Calculated properties

Compound; Space group; System; Functional; Remark; Result
SrLaMgTaO6; No. 7; thulium replacing lanthanum, in the growth limit that most favours this defect; r2SCAN with HSE06 band edges; further charges may be stable; formation energy E_f of the defect with charge 0 for a Fermi level at the top of the valence band 0.64 eV
Rb4UPu3S8; No. 166; -; r2SCAN+rVV10; -; "mean Bader charge on rubidium atoms 0.79 e; mean Bader charge on uranium atoms 1.99 e; mean Bader charge on plutonium atoms 1.79 e; mean Bader charge on sulfur atoms -1.32 e"
Tm4Os7Ge6; No. 229; -; r²SCAN; -; "main component Vzz of the EFG tensor at Ge -0.40 ×10²¹ V/m²; electric field gradient asymmetry η at the germanium nucleus 0.00; Ge quadrupolar coupling constant CQ (absolute value) 1.92 MHz; highest-frequency Ge NQR line 0.320 MHz"
Sc2Pt2In; No. 71; -; r²SCAN; -; "main component Vzz of the EFG tensor at Pt 28.6 ×10²¹ V/m²; electric field gradient asymmetry η at the platinum nucleus 0.11"
NbPd14Au; No. 123; -; r²SCAN; -; "Au quadrupolar coupling constant CQ (absolute value) 43.1 MHz; highest-frequency Au NQR line 21.6 MHz"
Co7Ni9; No. 221; -; r²SCAN; -; "modulus of rigidity 64.0 GPa; modulus of elasticity 173 GPa; Poisson ratio (ν) 0.35; bulk modulus 196 GPa; AU 7.2; bulk modulus divided by modulus of rigidity 3.06"
Ba6Mn5O15; No. 155; -; r²SCAN; -; "width of the magnon spectrum 61 meV; spin-wave velocity along the fastest direction 16 km s⁻¹"
cubic ZrC(100)/rhombohedral GeTe(11-20) Schottky contact; -; -; r2SCAN+rVV10 with HSE06 band edges; this method failed a lab check: a barrier's change between two metals on one substrate; φBp -0.16 eV
O1-NiO2; No. 164; mobile holes (h⁺); HSE06 + SOC; -; "thermopower at 900 K for a doping level of 1e+18 cm⁻³ 849 uV/K; thermopower at 900 K for a doping level of 1e+19 cm⁻³ 650 uV/K; thermopower at 900 K for a doping level of 1e+20 cm⁻³ 452 uV/K; thermopower at 900 K for a doping level of 1e+21 cm⁻³ 254 uV/K"
Ba2Pd2Pt; No. 71; -; r²SCAN; -; "main component Vzz of the EFG tensor at Pt -22.7 ×10²¹ V/m²; electric field gradient asymmetry η at the platinum nucleus 0.83"
cubic BaSnO3; Pm-3m; interstitial Ba, in the growth that favours it most; r2SCAN with HSE06 band edges; further charges may be stable; "formation energy E_f of the defect with charge +2 for a Fermi level at the top of the valence band 3.29 eV; formation energy E_f of the defect with charge +1 for a Fermi level at the top of the valence band 5.76 eV; formation energy E_f of the defect with charge 0 for a Fermi level at the top of the valence band 8.27 eV"
La2Ir; No. 164; -; r2SCAN+rVV10; -; "main component Vzz of the EFG tensor at Ir -2.16 ×10²¹ V/m²; electric field gradient asymmetry η at the iridium nucleus 0.00"
SrGeS2; No. 26; -; r²SCAN; -; vib. free energy (200 K) 8 meV atom⁻¹
Fe2Rh5Cu; No. 139; -; r2SCAN + SOC; -; "orbital moment μL of Fe for spins parallel to the c axis 0.055 μB; orbital moment per Fe atom (M ∥ a) 0.061 μB; orbital moment per Cu atom (M ∥ a) 0.008 μB"
Ba3AsN; No. 12; -; r2SCAN + SOC; -; intrinsic Seebeck coefficient at 600 K 13 uV/K
zincite (ZnO); -; tantalum replacing zinc, in the growth limit that most favours this defect; r2SCAN with HSE06 band edges; further charges may be stable; formation energy E_f of the defect with charge +3 for a Fermi level at the top of the valence band -4.87 eV
TaSe3; P21/m; holes; HSE06 + SOC; -; "thermopower at 900 K for a doping level of 1e+18 cm⁻³ 5 uV/K; thermopower at 900 K for a doping level of 1e+19 cm⁻³ 8 uV/K"
pyrochlore La2Zr2O7; -; -; r²SCAN; -; conduction-band polaron mass 2.8 m₀
Mn(SeO4)2; No. 12; for T = 300 K; r2SCAN+rVV10; -; "v_median of heat carriers along the axis of largest κ 3.1 km s⁻¹; median phonon lifetime (heat-carrying modes, κ_max direction) 1.9 ps"
Ca2Ni15Zn2; No. 166; -; r2SCAN + SOC; -; "magnetocrystalline anisotropy K 1.73 MJ/m³; magneto-crystalline anisotropy energy E_MCA 0.17 meV per magnetic atom; anisotropy field 12 T; hardness parameter κ 4.14; theoretical (BH)_max 25 kJ/m³"
Ba2As6O11; No. 1; -; r²SCAN; -; "O rms displacement from equilibrium along a, ⟨u_a²⟩^(1/2), at 298 K 0.136 Å; root mean square displacement (RMSD) of O along the crystallographic b axis at 298 K 0.147 Å; root-mean-square displacement of oxygen along the c axis at 298 K 0.158 Å"
tetragonal Sr2CaWO6; -; niobium replacing tungsten, in the growth limit that most favours this defect; r2SCAN with HSE06 band edges; The perfect crystal gains by a distortion that a defect or a carrier set off in another calculation, so it is probably unstable at 0 K, and these numbers are for the undistorted form; "formation energy E_f of the defect with charge 0 for a Fermi level at the top of the valence band 1.13 eV; formation energy E_f of the defect with charge -1 for a Fermi level at the top of the valence band 2.57 eV"
AgFeO4; No. 2; -; r2SCAN+U; -; largest spin magnetic moment in an atom-centered sphere 3.19 μB
Ba3SrO4; No. 65; potassium replacing barium, 2a position (0, 0, 0), optimal growth conditions for forming this defect; r2SCAN with HSE06 band edges; further charges may be stable; "formation energy E_f of the defect with charge 0 for a Fermi level at the top of the valence band 0.56 eV; formation energy E_f of the defect with charge -1 for a Fermi level at the top of the valence band 0.78 eV"